Crystal; Space group; Functional; Remark; Result; measured
orthorhombic CuNiCoS₄; Imma, orthorhombic; DFT (r2SCAN); metallic, and in good metals electrons carry most of the heat; "ratio of bulk to shear moduli (K/G) 2.27; longitudinal speed of sound 6.24 km s⁻¹; sound velocity v_T (shear mode) 3.29 km s⁻¹; average sound speed v_avg 3.68 km s⁻¹; Debye temperature 442 K; theoretical minimum κ_L 1.2 W m⁻¹ K⁻¹"; -
tetragonal Sr₂Pt₄GeAs₃; P4̄m2, tetragonal; DFT (r2SCAN); -; worst-axis ρ_0λ 31.3 ×10⁻¹⁶ Ω m²; -
Ca3Rh2Ge7; Cmmm; DFT (r2SCAN); -; "CIE 1976 lightness 77; colour parameter a* 4; colour coordinate b* 2; C* 5"; -
hexagonal FePt₃; P6₃/mmc, hexagonal; DFT (r2SCAN); -; "modulus of elasticity in shear 73.1 GPa; Young's modulus E 199 GPa; Poisson's ratio 0.36; volumetric mass density 18.1 g/cm³; bulk modulus 243 GPa; Ranganathan–Ostoja-Starzewski anisotropy index 0.34"; FePt3 (isoferroplatinum, Pm-3m): density = 18.42 g/cm³ (calculated from X-ray cell)